DFT results

* TaMn3 [P3m1], (0001) surface: r2SCAN hydrogen adsorption energy calculated with the r²SCAN functional -0.869 eV, *CO adsorption energy ΔE from r2SCAN -1.94 eV, ΔE(H*) − ΔE(CO*) computed with r2SCAN 1.07 eV
* HgZn15Si8O40 [P1]: HSE06 calculated Eg^SOC 3.95 eV
* PbDyCuSe3 [Pnma]: HSE06 (remark: without spin-orbit coupling) valence band complexity factor Nv*K* from HSE06 3.1, mh* in the lightest direction (HSE06) 0.64 m₀, maximum effective mass of holes over all directions with the HSE06 hybrid functional 1.77 m₀, smallest HSE06 direct gap between the top two valence bands near the band edge 0.00 eV, assured hole Fermi surface complexity factor (HSE06) 3.1, assured m*_DOS,h (HSE06) 2.20 m₀
* Zn3Al2Se6 [R3]: HSE06 calculated minimum direct energy gap 2.92 eV
* CaLa4N4 [I4/m]: PBEsol (remark: the magnetic order is undecided) largest site-resolved magnetic moment 0.06 μ_B, magnetisation μ0M 0.07 T, magnitude of the spin polarization at the Fermi level 10 %
* wurtzite BeO [P63mc]: an optimally tuned hybrid calculated VBM–CBM gap 11.4 eV; vs measured: band gap = 10.6 eV
* La3Cu3Bi4 [I-43d], Al in an interstitial position (Al_i): the study of a defect (r2SCAN+rVV10, against HSE06's band edges) defect formation energy (DFE) with EF at the center of the band gap, under defect-favoring growth conditions 4.05 eV, formation energy of the interstitial with the Fermi level at midgap, referenced to the pure element 3.24 eV
* Rh5Pt2 [C2/m]: r2SCAN cell volume per atom 14 Å^3/atom
* Zr6N5(1 3 1) [C2/m]: the study of adsorption in HSE06+D4 (starting from r2SCAN's structures) ΔE_O* (HSE06+D4) -2.70 eV
* LiBaYO3(1 3 0) [Cmcm]: r2SCAN+rVV10 E_vac − E_CBM (semilocal DFT) 0.54 eV, semilocal ionisation potential IP = E_vac − EV 4.11 eV
* Tb2Mg [I4/mmm]: r2SCAN compression modulus 38 GPa
* RuNbO4 [C2/m], spin-unpolarized: r2SCAN D_calc 6.43 g/cm3, crystal binding energy relative to isolated atoms 6.04 eV atom⁻¹, DOS at EF 0.514 per eV per atom
* P4O7 [P21/c], (012) surface: r2SCAN+rVV10 E_surf 0.2 J m-2
* Ruddlesden–Popper Sr4V3O10: r2SCAN D_calc 5.37 g/cm3, decomposition energy ΔEd (compound minus competing phases) 0 meV/atom, crystal binding energy relative to isolated atoms 5.96 eV atom⁻¹
* CsWN2 [Fd-3m]: r2SCAN formation energy -0.6 eV atom⁻¹
* Mg9Sn5 [P63/m]: r2SCAN D_calc 4.03 g/cm3, decomposition energy ΔEd (compound minus competing phases) 46 meV/atom, crystal binding energy relative to isolated atoms 2.47 eV atom⁻¹, DOS at EF 0.05 per eV per atom
* CNSOF5 [Pnma]: r2SCAN+rVV10 cell volume per atom 13 Å^3/atom
* Fe3Zn [Fm-3m]: r2SCAN weighted surface energy of the Wulff shape 2.09 J m-2, flatness of the Wulff construction 1, elongation ratio of the Wulff shape 1, degree of sphericity of the equilibrium crystal habit 0.98, formation energy at a particle size of 5 nm 0.240 eV atom⁻¹
* LaFeTeO6 [P312]: r2SCAN+U compression modulus 141 GPa
* La12Ag3CuGe4S28(10-12) [P3]: r2SCAN (remark: may be polar) E_surf 0.7 J m-2
* Ba3SrHfO6 [R-3c]: HSE06 total magnetic moment per atom 0.0 μ_B/atom
* Ba4IrO6 [R-3c]: r2SCAN largest site-resolved magnetic moment 0.46 μ_B, magnetisation μ0M 0.00 T, energy advantage of parallel spin alignment over the best alternative arrangement -3 meV per magnetic atom
* Sr5Sn2Bi [I4/mcm]: r2SCAN+rVV10 cell volume per atom 37 Å^3/atom
* TbMgGa3(1 1 0) [I-4m2]: r2SCAN E_surf 0.8 J m-2
* Y2Zr2N3(3 1 -1) [C2/m]: PBEsol E_surf 1.4 J m-2
* Sc4SeS4 [I4/m]: r2SCAN cell volume per atom 20 Å^3/atom
* GeSi7 [P-43m]: r2SCANh calculated VBM–CBM gap 1.0 eV
* Cr3Si-type Nb3Os(1 1 0): PBEsol E_surf 3.0 J m-2
* Ge2Te2S(1 5 1) [Cmc21]: r2SCAN+rVV10 E_surf 0.3 J m-2
* Pd8Au2Al(1 1 2) [C2/m]: r2SCAN electron work function 5.1 eV
* Ca16CoSi7O32 [P1]: r2SCAN G 54 GPa, Young's modulus of elasticity 140 GPa
* rock salt TiC(1 0 0): RPBE (remark: on (100), O next to Ti, H to C and Ti) activation barrier Ea for dissociating gaseous H2O on the surface, calculated with the RPBE functional 0.35 eV, RPBE energy barrier for H2O dissociation from the molecularly adsorbed state 0.59 eV, transition-state energy ETS for dissociative adsorption of H2O with the RPBE functional 0.35 eV